Calculated properties

compound, space group, case, method, result
tetragonal Ba1 La1 O1, "P4/nmm, No. 129", -, DFT-r2SCAN, energy of formation -2.03 eV per atom
CuInZrSe2S, P-3m1, (0001) surface, r²SCAN+rVV10, surface energy 0.16 J/m²
ReAu3AlSi, P4/nmm, -, DFT-r2SCAN, energy of formation -0.28 eV per atom
hexagonal Ca2 O4 Pt1, "P-62m, No. 189", -, DFT-r2SCAN, bulk modulus 141 GPa
trigonal Al1 Ni9 Si2, "P-3m1, No. 164", -, DFT-r2SCAN, net moment 0.12 μB per atom
triclinic F1 La4 O23 W6, "P-1, No. 2", -, DFT-HSE06, computed band gap with spin-orbit coupling 2.92 eV; density 6.55 g/cm³; energy above competing phases 22 meV/atom
triclinic F47 Ga1 O1 Pt8 Sr7, "P1, No. 1", -, r²SCAN0, volume 14.8 Å³ per atom
orthorhombic Al6 Ru1(111) surface, "Cmcm, No. 63", slab: large, the study of adsorption in BEEF-vdW (on RPBE's structures), spread of the adsorption energy of Cl over BEEF-vdW's ensemble 0.19 eV; spread of the adsorption energy of OH over BEEF-vdW's ensemble 0.29 eV; spread of the adsorption energy of Cl less that of OH over BEEF-vdW's ensemble 0.13 eV
cubic Ca1 O4 Y2, "Fd-3m, No. 227", -, DFT-r2SCAN, bulk modulus 120 GPa
cubic Ba2 Li1 O6 Os1(111) surface, "Fm-3m, No. 225", -, DFT-r2SCAN, surface energy 0.64 J/m²
tetragonal Al1 Ru4 Si2 Ti1, "P4/mmm, No. 123", -, DFT-r2SCAN, root-mean-square Fermi velocity 5.72 10⁵ m/s; plasma frequency along a 4.45 eV; plasma frequency along b 4.45 eV; plasma frequency along c 3.30 eV
orthorhombic O5 S2 Sr3 Zr2, "Cmc21, No. 36", -, DFT-r2SCAN, net moment 0.00 μB per atom